Within rev-vdW-DF2, solid Mn2(C7H12N3)2(C5H5)2 (C7H12N3 has SMILES C1CN=C2[N-]CCCN2C1) (P-1 molecular crystal with 1 formula unit in the primitive unit cell) (remark: the crystal's bond lengths may be wrong, to judge by measurements) is found to have a closest approach of manganese and carbon atoms in different molecules of 4.16 Å.
Within harmonic transition-state theory on rev-vdW-DF2, the reaction Rh(EtCp)(chd)* → Rh(chd)* + (EtCp)* on Rh(111) precovered with 7.6 O per nm² (1.57 nm² cell, chd: 1,3-cyclohexadiene) (remark: this method missed its lab check on clean surfaces' barriers; the layer rearranges into a lower form than its reference; includes a transfer of charge that depends on the cell, and is probably overstated; the layer has a lower arrangement that the search missed; counts from the reactant's rearranged layer; the top may be too high, as its layer is in a higher form than the reactant's; the search may have missed a lower arrangement of the layer; DFT didn't follow the whole path; may be too fast, as any rise to the separated fragments isn't counted) is found to have a log10 of the forward rate constant in s⁻¹ at 200 °C of -2.0, a log10 of the forward rate constant in s⁻¹ at 300 °C of 0.4 and a log10 of the forward rate constant in s⁻¹ at 400 °C of 2.0.
Within HSE06 on r2SCAN geometries, a Zn atom (bonded to 4 O and 1 H; to 4 O without the defect; 2.12 Å from the defect) at an O vacancy with one H 2.7 Å away (charge -1; as H on metal; the missing O was bonded to 4 Zn; the metals nearest to the vacant site are Zn at 1.6 Å, Zn at 1.7 Å, Zn at 1.7 Å, Zn at 2.8 Å and Zn at 3.1 Å) in amorphous In-Zn-O with In:Zn = 1:5 (remark: such values missed their lab check; a learned potential made the glass; metals trap two of the electrons, and in HSE06 such forms are almost never as stable as charge +1) is found to have a C_Q (e²qQ/h) of ⁶⁷Zn of 29.6 MHz.
Within transition-state theory on PBEsol with r2SCAN+rVV10's prefactor, a single Al adatom at a close-packed step of W(110) (remark: the same calculation in r2SCAN+rVV10 missed its lab check on barriers) is found to have a rate constant k(25 °C) per path for terrace hops of 910 s⁻¹, a rate constant k(100 °C) per path for terrace hops of 82000 s⁻¹, a rate constant k(250 °C) per path for terrace hops of 1.4e+07 s⁻¹ and a rate constant k(400 °C) per path for terrace hops of 2.4e+08 s⁻¹.
Al_{B}–N_{B} in h-BN (space group P63/mmc) (at the measured lattice, charge -1, spin 1/2, about C1 symmetry, nucleus: Al with 3 N at 1.80 Å, part of the defect, 2.41 Å from the atom with the most spin) was studied in r2SCAN on HSE06 geometries (remark: this charge is never the stable one; a lower, rearranged state exists), where its ²⁷Al C_Q equals 6.41 MHz and its Voronoi spin population of the atom equals 0.247 electrons.
Within r²SCAN, a Ru_{i} center in 4H-CSi (M_tot = 1 μ_B at q = +1, M_tot = 0 μ_B at q = 0, metastable state at q = 0) (remark: one charge is never the lowest (negative U); a lower electronic state was found; such values missed their lab check) is found to have a reorganisation energy λ for q = +1, starting at the q = 0 equilibrium geometry of 0.78 eV, a Huang–Rhys factor in charge state +1, starting from the geometry of charge state 0 of 32, a ħω_eff, charge state q = +1, along the +1/0 configuration coordinate of 22 meV, a reorganisation energy λ for q = 0, starting at the q = +1 equilibrium geometry of 0.42 eV, a Huang–Rhys factor in charge state 0, starting from the geometry of charge state +1 of 15 and a ħω_eff, charge state q = 0, along the +1/0 configuration coordinate of 23 meV.
Within r²SCAN, an O atom (bonded to 2 In and 1 Ga; 3.39 Å from the defect) at an O vacancy (charge +2; the missing O was bonded to 2 In and 1 Ga; nearest metals Ga at 1.9 Å, In at 2.5 Å, In at 2.8 Å, In at 3.2 Å and In at 3.6 Å) in amorphous In-Ga-O with In:Ga = 2:1 (remark: not checked against measurements; a learned potential made the glass; includes a lasting rearrangement of the glass; without the cell's charged background, about 0.2 eV higher per unit of positive charge; with the core hole its sign may differ) is found to have an initial-state contribution to the O 1s binding energy shift from the average over O atoms in the defect-free film of -0.27 eV and an initial-state O 1s core-level shift (CLS) from the same atom's binding energy in the pristine structure of -0.24 eV.
Within ωB97M-V//r2SCAN+rVV10, the etch step *InCl2 + Cl2(g) → *InCl2-Cl + Cl (on 1 P), where Cl is shared with In (Cl2 splitting its Cl-Cl bond; once the site has reacted with 2 Cl2) on bare InP(110) (1.47 nm² cell) (remark: not checked against measurements; a barrierless path may exist; a higher saddle may lie on the way; a lower path may exist; the reference surface relaxed to a lower form; the saddle covers only a later part of the step) is found to have an activation barrier relative to the initial state of 0.97 eV and a transition-state energy relative to the separated reactants of -2.58 eV.
Within PBEsol ΔSCF on r2SCAN+rVV10 geometries, a surface Zr atom (bonded to 6 O, and to N of the adsorbate; 1.6 Å below the adsorbate-free surface's top heavy atom) beside intact adsorbed 1,2,4-triazole on hydroxylated monoclinic ZrO2(-111), with 4.5 bridging OH per nm² (coverage 0.75 per nm²) (remark: its lab check passed, but had no case like this; less sure for a transition metal in a compound) is found to have a zirconium 3d5/2 core-electron binding energy shift (ΔCEBE) from the same level in the substrate of -0.21 eV.
an isolated W adatom on Al(111) with 25% Mg in the top layer was studied in r2SCAN+rVV10 (remark: the adatom is metastable, as it's lower once it enters or rearranges the surface; functionals disagree on its spin; the added element's arrangement is assumed), where its adatom–Al bond length (shortest) at the most stable site equals 2.47 Å, its vertical distance above the outermost atom of the clean surface, at the minimum-energy site equals 1.34 Å and its abs(m_s) of the adatom from Hirshfeld partitioning, lowest-energy adsorption site equals 1.38 μ_B.
Within optB86b-vdW, a bilayer of SnSSe (S-Sn-Se from the bottom) on HfSe2 in AbC BaC stacking (site letters run upward, cations lowercase and anions uppercase, layers constrained to equal in-plane lattice constants) (remark: not checked against measurements; sensitive to the choice of valence shells) is found to have a stacking energy with respect to AbC AcB of 7.98 meV per unit cell and a d_int (distance between the layers' facing atomic planes) of 3.037 Å.
An O atom (neighbours Ga at 1.94 Å (which has 3 O), Zn at 1.95 Å (4 O), In at 2.04 Å (5 O); 2.61 Å from the defect) at an O vacancy with one H 2.1 Å away (charge -1; as H on metal; the missing O was bonded to 2 Ga and 1 Zn; the metals nearest to the vacant site are Ga at 1.4 Å, Ga at 1.4 Å, Zn at 1.9 Å, Ga at 3.8 Å and In at 3.8 Å) in underdense amorphous InGaZnO4 of density 5.24 g/cm³ was studied in HSE06 on r2SCAN geometries (remark: such values missed their lab check; a learned potential made the glass; metals trap two of the electrons, and in HSE06 such forms are almost never as stable as charge +1), where its ¹⁷O QCC (C_Q) equals 5.59 MHz and its EFG asymmetry parameter η equals 0.56.
Within HSE06-D3(BJ)//r2SCAN+rVV10 with a CCSD(T) cluster correction, the etch step (*O)2GeF2 + HF(g) + H2O(g) → (*O)GeF3 + *OH + H2O(g) (HF breaking the Ge-O back bond, with H2O as the proton's relay; once the site has reacted with 1 HF; Ge in place of the reacting Si atom) on OH-terminated SiO2(101) (α-cristobalite, single silanols, 4.9 OH nm⁻²) (1.63 nm² surface cell) (remark: r2SCAN+rVV10 missed its lab check on barriers; the saddle may be that of another motion) is found to have an activation energy E_a with respect to the adsorbed reactant state of 0.96 eV, a transition-state energy relative to the separated reactants of -0.34 eV, an activation energy E_a of the reverse reaction from an intermediate of 0.51 eV and an effective activation energy E_a,eff (largest rise from any state to any subsequent state, desorption included) of 1.11 eV.
Within ωB97M-V with measured sublimation enthalpies and rev-vdW-DF2's formation energy of the solid, the reaction NiCp(NO)(g) + Al(CH3)3(g) → NiAl(s) + CpH(g) + CO(g) + 1/2 N2(g) + 2 CH4(g) (remark: this method missed its lab check) is found to have an enthalpy of reaction at 298 K of -4.74 eV.
Within LAK ΔSCF on r2SCAN geometries, a hydroxyl's O at an O vacancy holding two H (charge +2) in non-crystalline In–Ga–Zn oxide with [In]:[Ga]:[Zn] = 3:1:1 (remark: a learned potential made the glass; some sites include a lasting rearrangement of the glass) is found to have a dispersion (1 s.d.) of oxygen 1s core-level shifts among 8 sites of 0.46 eV.
Ta(CH3)3Cl2* → Ta(CH2)(CH3)2Cl2* + H* on the Si-terminated TaSi2(10-12) surface with 3.9 N(CH3)2/nm² preadsorbed (surface cell area 1.53 nm²) was studied in rev-vdW-DF2 (remark: this method missed its lab check on clean surfaces' barriers; the surface itself rearranges; the layer rearranges into a higher form than its reference, and a lower one may exist; getting through the layer probably has a higher barrier; it binds differently on the clean surface), where its TS energy shift, covered minus clean surface, gas-referenced equals 1.93 eV.